a-Hf26.7Al8O65.3 was studied in r2SCAN with HSE06's shift (remark: a learned potential made the glass), where its calculated Tauc gap equals 5.55 eV and its index of refraction at 633 nm equals 2.021. Within r2SCAN+D3, a-GeAsSe (atomic ratio Ge:As:Se = 28:6:66) (remark: a learned potential made the glass) is found to have an energy of formation (E_form) of -0.159 eV atom⁻¹. a-Ta17.7Ba8.5Sc5.1Si2.7O65.9 was studied in r2SCAN+rVV10 (remark: a learned potential made the glass), where its mass density (ρ) equals 6.360 g/cm3, its elastic modulus equals 75.6 GPa, its ⟨CN_cation⟩ equals 6.21, its average distance between bonded atoms equals 2.245 Å and its formation energy relative to the pure elements equals -3.25 eV atom⁻¹. a-AsSbSeS (atomic ratio As:Sb:Se:S = 36:28:17:19) was studied in r2SCAN+rVV10 (remark: a learned potential made the glass), where its mass density (ρ) equals 4.778 g/cm3, its elastic modulus equals 23.3 GPa, its average coordination number equals 2.69, its average distance between bonded atoms equals 2.549 Å and its formation energy relative to the pure elements equals -0.0429 eV atom⁻¹. Within r2SCAN, amorphous Co70B15Fe8Zr7 (remark: a learned potential made the glass) is found to have a mass density (ρ) of 8.181 g/cm3, an average coordination number of 12.2, an average distance between bonded atoms of 2.489 Å and a formation energy relative to the pure elements of -0.0156 eV atom⁻¹. amorphous Hf70Al22Zr8 oxide was studied in r2SCAN with HSE06's shift (remark: a learned potential made the glass), where its calculated Tauc gap equals 5.50 eV and its index of refraction at 633 nm equals 2.034. a-Si29.2Al9.6Y2.9O20.4N37.9 was studied in r2SCAN with HSE06's shift (remark: a learned potential made the glass), where its calculated Tauc gap equals 4.68 eV and its index of refraction at 633 nm equals 1.918. amorphous Ge50Si13Te37 was studied in r2SCAN with HSE06's shift (remark: a learned potential made the glass), where its index of refraction at 1550 nm equals 4.468. Within a learned potential, a-SiSbSe (atomic ratio Si:Sb:Se = 11.5:24:64.5) is found to have a mass density (ρ) of 4.431 g/cm3 and an atomic number density of 32.00 atoms/nm³. Within r2SCAN, FeMoB metallic glass (atomic ratio Fe:Mo:B = 78:9:13) (remark: a learned potential made the glass) is found to have a mass density (ρ) of 7.760 g/cm3, an average coordination number of 12.3, an average distance between bonded atoms of 2.539 Å and a formation energy relative to the pure elements of 0.127 eV atom⁻¹. Within r2SCAN, a-Pb11.9Si8.1La7.3Te11.2O61.5 (remark: a learned potential made the glass) is found to have an ε(0) of 16.5. Within r2SCAN, a-GeTeSe (atomic ratio Ge:Te:Se = 21:35:44) (remark: a learned potential made the glass) is found to have an ε(0) of 15.3. a-GeAsSe (atomic ratio Ge:As:Se = 9:39:52) was studied in r2SCAN (remark: a learned potential made the glass), where its ε(0) equals 10.5. Within r2SCAN+rVV10, amorphous Sn42Ge30In28 oxide (remark: a learned potential made the glass) is found to have a mass density (ρ) of 6.118 g/cm3, an elastic modulus of 106 GPa, a ⟨CN_cation⟩ of 5.49, an average distance between bonded atoms of 2.030 Å and a formation energy relative to the pure elements of -1.75 eV atom⁻¹. Within HSE06, a-GaGeAsTeSe (atomic ratio Ga:Ge:As:Te:Se = 6:10:6:8.6:69.4) (remark: a learned potential made the glass) is found to have a calculated E_gap (excl. tail states) of 1.80 eV. a-Si26.9Ca9.2B2.3O51.7N9.9 was studied in r2SCAN with HSE06's shift (remark: a learned potential made the glass), where its calculated Tauc gap equals 5.77 eV and its index of refraction at 633 nm equals 1.615. amorphous As40Ge25Se35 was studied in r2SCAN with HSE06's shift (remark: a learned potential made the glass; this method failed a lab check: Tauc gap, between like materials), where its calculated Tauc gap equals 1.05 eV. a-Si29.6B4.4O65.9 was studied in r2SCAN+rVV10 (remark: a learned potential made the glass), where its mass density (ρ) equals 2.155 g/cm3, its elastic modulus equals 61.1 GPa, its ⟨CN_cation⟩ equals 3.86, its average distance between bonded atoms equals 1.595 Å and its formation energy relative to the pure elements equals -2.92 eV atom⁻¹. Within r2SCAN+rVV10, a-La36.2Si4.9O48.3N10.6 (remark: a learned potential made the glass) is found to have a mass density (ρ) of 5.940 g/cm3, an elastic modulus of 75.3 GPa, a ⟨CN_cation⟩ of 5.95, an average distance between bonded atoms of 2.410 Å and a formation energy relative to the pure elements of -3.18 eV atom⁻¹. Within r2SCAN+rVV10, amorphous Hf45Ti24La23Al8 oxide (remark: a learned potential made the glass) is found to have a mass density (ρ) of 7.151 g/cm3, an elastic modulus of 117 GPa, a ⟨CN_cation⟩ of 6.39, an average distance between bonded atoms of 2.169 Å and a formation energy relative to the pure elements of -3.63 eV atom⁻¹. Within r2SCAN with HSE06's shift, a-In28.6Ge9.5O61.9 (remark: a learned potential made the glass) is found to have an index of refraction at 633 nm of 2.040. amorphous Sb40Se36Te24 was studied in r2SCAN (remark: a learned potential made the glass), where its ε(0) equals 38.4. a-Si24.7Al13.3O47.1N14.9 was studied in r2SCAN (remark: a learned potential made the glass), where its ε(0) equals 6.65. Within r2SCAN+rVV10, a-Si26.2Zn10.7O63.1 (remark: a learned potential made the glass) is found to have a mass density (ρ) of 2.865 g/cm3, an elastic modulus of 63.6 GPa, a ⟨CN_cation⟩ of 3.96, an average distance between bonded atoms of 1.721 Å and a formation energy relative to the pure elements of -2.63 eV atom⁻¹.